cubic SrTiO₃ (Pm-3m, #221)
functional: DFT-PBE
Hill shear modulus: 108.8 GPa
Hill-averaged Young's modulus: 269.2 GPa
elastic stiffness constant C11: 315.6 GPa
elastic stiffness constant C12: 98.49 GPa
elastic stiffness constant C44: 108.9 GPa
ν_VRH: 0.237
experimental value: shear modulus = 117 GPa (cubic perovskite), Young's modulus = 267 GPa, C11 = 318.1 GPa (cubic, single crystal), C12 = 102.5 GPa (single crystal, 293 K, ultrasonic), C44 = 123.6 GPa (cubic, single crystal), Poisson's ratio = 0.236

InBP2 (R3m)
functional: PET-OMat-S (machine-learned potential)
Hill shear modulus: 44.10 GPa
Hill-averaged Young's modulus: 111.8 GPa
elastic stiffness constant C11: 115.4 GPa
elastic stiffness constant C12: 38.05 GPa
elastic stiffness constant C13: 61.10 GPa
elastic stiffness constant C33: 217.8 GPa

monoclinic Mg₂MnB₆ (C2/m, #12)
functional: SevenNet-0 (machine-learned potential)
Hill shear modulus: 108.4 GPa
Hill-averaged Young's modulus: 276.0 GPa

monoclinic HfGeZrTiO₈ (P2, #3)
functional: r2SCAN+D3(BJ)
Hill shear modulus: 55.01 GPa
Hill-averaged Young's modulus: 150.9 GPa
ω_max(Γ) of the simulation cell: 838.5 cm⁻¹
Hf₂ZrTiO₈–Ge₂ZrTiO₈ mixing energy (C222 endmembers as reference): 9.290 meV per atom
ν_VRH: 0.372
longitudinal wave speed c_L in a polycrystal: 6.838 km s⁻¹